DFT results

SrAg7Zn5 in C2, Cd substituting for Zn (next to 6 Ag and 4 Zn), 1 in 10 | SevenNet-l3i5 (machine-learned potential) | substitution energy: 0.09 eV
AlB2-type zirconium diboride, Nb at the Zr position, 1 of 8 replaced | DFT-PBEsol | substitution energy: 0.84 eV
Zn2Hg3Te5 in F222, No. 22, As at the Te position (site 2 of 3), 1 of 15 replaced | DFT-PBEsol | substitution energy: 0.89 eV
Al2Ta3C in P4132, No. 213, F at the C position, 1 of 4 replaced | DFT-HSE06 (remark: doubtful: it includes the strain energy of another functional's geometry) | substitution energy: 0.95 eV
CoUO4 in Imma, No. 74, Fe at the Co position, 1 of 4 replaced | DFT-HSE06 (remark: doubtful: it includes the strain energy of another functional's geometry) | substitution energy: -0.06 eV
Al7PAs6 in Cm, No. 8, Sb at the P position, 1 of 5 replaced | DFT-PBEsol | substitution energy: 1.09 eV
SnCu4Ba2Ge3 in C222, No. 21, Bi at the Ge position (4-fold site), 1 of 9 replaced | PET-OMAD-S (machine-learned potential) | substitution energy: 0.01 eV
indium(III) arsenide, Sr at the In position, 1 of 16 replaced | PET-OMat-S (machine-learned potential) | substitution energy: -0.15 eV
CaBaS2 in P63/mmc, No. 194, Na at the Ca position, 1 of 8 replaced | DFT-r2SCAN | substitution energy: 3.99 eV
In3Sc10Te3 in P-62m, No. 189, Ga at the In position, 1 of 6 replaced | PET-MAD-S 1.6 (machine-learned potential) | substitution energy: -0.47 eV
NiPtIr2La6 in R3, No. 146, Pd at the Pt position, 1 of 4 replaced | DFT-PBEsol | substitution energy: 0.71 eV
filled beta-Mn-type Pd2Mo3N, O at the N position, 1 of 4 replaced | DFT-HSE06 | substitution energy: -0.80 eV
Zr3Sb4 in I4/mmm, Hf substituting for Zr (14-fold site), 1 in 15 | DFT (LDA) (remark: doubtful: it includes the strain energy of another functional's geometry) | substitution energy: 0.50 eV
ZrMnGa5 in P4/mmm, Ta substituting for Zr, 1 in 4 | SevenNet-l3i5 (machine-learned potential) | substitution energy: 1.39 eV
Ru2ZrBa3O9 in P63/mmc, No. 194, Cl at the O position (next to 2 Ru), 1 of 18 replaced | DFT-r2SCAN | substitution energy: 1.90 eV
D03-ordered triiron aluminide, Ti at the Al position, 1 of 8 replaced | DFT-PBEsol | substitution energy: -0.04 eV
Zn2CdMg3O6 in Pmm2, No. 25, Hg at the Zn position (site 1 of 2), 1 of 8 replaced | mBEEF (remark: doubtful: it includes the strain energy of another functional's geometry) | substitution energy: 2.92 eV
Ru5Pt in P-62m, Cu substituting for Ru (next to 3 Pt and 9 Ru), 1 in 30 | DFT-r2SCAN | substitution energy: 0.93 eV
Mn3Ni2O8 in C2/m, No. 12, Cu at the Ni position, 1 of 8 replaced | DFT-HSE06 | substitution energy: 1.72 eV
GaZnCu2Y4 in R-3m, No. 166, Ge at the Ga position, 1 of 4 replaced | DFT-PBEsol | substitution energy: -0.51 eV
Ni3Sn-type SnMn3, Si at the Sn position, 1 of 6 replaced | DFT-HSE06 (remark: doubtful: it includes the strain energy of another functional's geometry) | substitution energy: 0.53 eV
L10 IrV in P4/mmm, No. 123, Al at the vanadium position, 1 of 16 replaced | r2SCAN+SOC (remark: doubtful: it includes the strain energy of another functional's geometry) | substitution energy: -0.54 eV
PdCs2Sb2 in C2/c, No. 15, Ir at the Pd position, 1 of 6 replaced | MACE-MPA-0 (machine-learned potential) | substitution energy: 1.33 eV
Al3Sc2YN6 in P-3m1, No. 164, C at the N position (next to 6 Al), 1 of 24 replaced | TM (remark: doubtful: it includes the strain energy of another functional's geometry) | substitution energy: 3.51 eV